Computed values

| Formula | System | Functional | Remark | Result |
|---|---|---|---|---|
| free monolayer of h-BN | one impact of a neutral 25 eV H atom, incident along the normal, on a line that passes 0.71 Å from B at the top and 0.73 Å from N at the top, slab at 0 K, depths below the host's highest atom, negative above it | r²SCAN molecular dynamics | one trajectory, not a mean | gain in potential energy (at 5.3 fs) 8.20 eV; gain in potential energy (at 6.4 fs) 1.79 eV; gain in potential energy (at 7.4 fs) 1.37 eV; gain in potential energy (at 8.4 fs) 1.80 eV; gain in potential energy (at 9.4 fs) 2.36 eV; gain in potential energy (at 49.6 fs) 1.99 eV |
| Si(100)-(2×1), with one H on each dimer atom, after 6.8 exchanges per nm² of H for F | one impact of a neutral 25 eV Ar atom, incident along the normal, aimed at a point 0.1 Å from the highest Si atom, on a line that passes 0.59 Å from F 1.5 Å above the top and 0.10 Å from Si at the top, slab at 0 K, depths below the host's highest atom, negative above it | r²SCAN molecular dynamics | one trajectory, not a mean | gain in potential energy (at 42.3 fs) 5.19 eV; gain in potential energy (at 61.7 fs) 8.53 eV; gain in potential energy (at 101.8 fs) 12.46 eV; gain in potential energy (at 141.9 fs) 16.72 eV; gain in potential energy (at 210.9 fs) 14.54 eV; gain in potential energy (at 243.9 fs) 13.43 eV |
| reconstructed m-HfO$_2$(001) (initially bare) with 0.9 per nm² of O→2 Br substitutions | recoil ejection of HfBr from the surface, outward-normal kick to the whole HfBr group incl. shared ligands, 5 Hf-O and 2 Br-Hf bonds to the surface, Hf 1.92 Å below the highest atom, 1.06 nm² cell, 0 K, one trajectory, 20.49 eV recoil | r²SCAN molecular dynamics | - | gain in potential energy (at 115.91 fs) 10.94 eV; gain in potential energy (at 140.32 fs) 11.81 eV; gain in potential energy (at 167.04 fs) 12.26 eV; gain in potential energy (at 197.45 fs) 13.33 eV; gain in potential energy (at 236.13 fs) 13.99 eV; gain in potential energy (at 278.13 fs) 14.49 eV |